* Na$_4$CoO$_4$ (P$\bar{1}$, #2): r2SCAN+U C24 4.8 GPa, C25 6.5 GPa, C26 2.5 GPa, C34 -9.8 GPa, C35 3.8 GPa, C36 1.6 GPa